First-principles data

According to HSE06 with spin–orbit coupling, monoclinic NiP2 in C2/c has a ratio of electrical conductivity to relaxation time along the highest-conductivity axis at 600 K without doping of 0.00038 ×10¹⁸ per Ω m s, a ratio of electrical conductivity to relaxation time along the highest-conductivity axis at 900 K without doping of 0.027 ×10¹⁸ per Ω m s, a second-largest eigenvalue of the σ/τ tensor at zero doping and 600 K of 0.00014 ×10¹⁸ per Ω m s, a second-largest eigenvalue of the σ/τ tensor at zero doping and 900 K of 0.0088 ×10¹⁸ per Ω m s, an undoped electrical conductivity over relaxation time along the third principal axis at 600 K of 0.00013 ×10¹⁸ per Ω m s and an undoped electrical conductivity over relaxation time along the third principal axis at 900 K of 0.0088 ×10¹⁸ per Ω m s. According to r2SCAN+rVV10, AuK<sub>5</sub>O<sub>2</sub>Po in P4/mmm has a zz component of the Au electric-field-gradient tensor in its principal axis system of -58.7 ×10²¹ V/m², a quadrupole asymmetry parameter for gold of 0.00, a magnitude of e²qQ/h at the Au site of 777 MHz and a highest nuclear quadrupole resonance frequency of gold of 388 MHz. At the DFT-r2SCAN level, NPuScSe<sub>2</sub> in P4/nmm shows an atomic volume of 20.5 Å³ per atom. At the DFT-r2SCAN level, C<sub>2</sub>Hf<sub>8</sub>O in C2/m shows a modulus of rigidity of 77.4 GPa and a universal elastic anisotropy (A<sub>U</sub>) of 1.1. At the DFT-HSE06 level, the point defect H<sub>i</sub> in As<sub>4</sub>Cd<sub>2</sub>GeSi in I-4 shows a trap level E<sub>t</sub> − E<sub>v</sub> (-/+) of 0.81 eV and a trap depth E<sub>c</sub> − E<sub>t</sub> (-/+) of 0.20 eV. According to HSE06 with spin–orbit coupling, p-type conduction in Lu<sub>2</sub>O<sub>4</sub>Zn in C2/m has a thermoelectric power (TEP) at 600 K with doping of 1e+18 per cubic centimetre of 691 μV K⁻¹, a thermoelectric power (TEP) at 600 K with doping of 1e+19 per cubic centimetre of 493 μV K⁻¹, a thermoelectric power (TEP) at 600 K with doping of 1e+20 per cubic centimetre of 300 μV K⁻¹ and a thermoelectric power (TEP) at 600 K with doping of 1e+21 per cubic centimetre of 138 μV K⁻¹. At the r2SCAN+rVV10 with HSE06 band edges level, interstitial Mg in MgZnSe2 in Pmn21 (remark: further charges may be stable) shows a trap level E<sub>t</sub> − E<sub>v</sub> (0/2+) of 1.93 eV and a trap depth E<sub>c</sub> − E<sub>t</sub> (0/2+) of 1.08 eV. According to r2SCAN+rVV10, CuIn<sub>3</sub>P<sub>2</sub>Te<sub>2</sub> in P-4m2 has a square root of the per-axis mean-square displacement (MSD) of Cu at 0 K of 0.052 angstrom, a square root of the per-axis mean-square displacement (MSD) of In at 0 K of 0.042 angstrom, a square root of the per-axis mean-square displacement (MSD) of P at 0 K of 0.051 angstrom and a square root of the per-axis mean-square displacement (MSD) of Te at 0 K of 0.040 angstrom. At the r2SCAN+rVV10 with HSE06 band edges level, the point defect Sn<sub>Te</sub> in O<sub>7</sub>STe<sub>2</sub> in Pmn2<sub>1</sub> (in the growth environment that most promotes this defect) (remark: further charges may be stable) shows a formation energy with the Fermi level at midgap of 0.76 eV. According to DFT-r2SCAN, AuCrSe2 in R-3m has a zz component of the Au electric-field-gradient tensor in its principal axis system of -41.6 ×10²¹ V/m², a quadrupole asymmetry parameter for gold of 0.00, a magnitude of e²qQ/h at the Au site of 550 MHz and a highest nuclear quadrupole resonance frequency of gold of 275 MHz. According to r2SCAN with spin–orbit coupling, TaFeCo2 in P4/mmm has a Ta orbital magnetic moment (spin quantization axis along c) of -0.019 μ_B, a Ta orbital magnetic moment (spin quantization axis along a) of -0.014 μ_B and a Fe orbital magnetic moment (spin quantization axis along a) of 0.046 μ_B. At the r2SCAN with HSE06 band edges level, the point defect La<sub>Ba</sub> in BaO<sub>9</sub>RbScSi<sub>3</sub> in P2<sub>1</sub>/c (in the growth environment that most promotes this defect) (remark: further charges may be stable) shows a formation energy with the Fermi level at midgap of -0.44 eV.